DD-PBE0 on HSE06 geometries gives a Sr substitutional on Al (Sr_Al) in wurtzite AlN (space group P63mc) (charge 0, spin 1/2, about Cs symmetry, nucleus: Al with 4 N at 1.86 to 1.93 Å, 1.93 Å from the atom with the most spin) a ²⁷Al CQ of 9.31 MHz and a N↑ − N↓ in the atom's Voronoi cell of 0.000 electrons.
PBEsol on HSE06 geometries predicts that Zn on Al's site next to interstitial Cu in α-Al2O3 (space group R-3c) (charge +1, spin 1/2, about C1 symmetry, nucleus: Al with 6 O at 1.83 to 1.97 Å and 1 Cu at 2.28 Å, 2.28 Å from the atom with the most spin) has a ²⁷Al CQ of -2.30 MHz and a N↑ − N↓ in the atom's Voronoi cell of -0.002 electrons.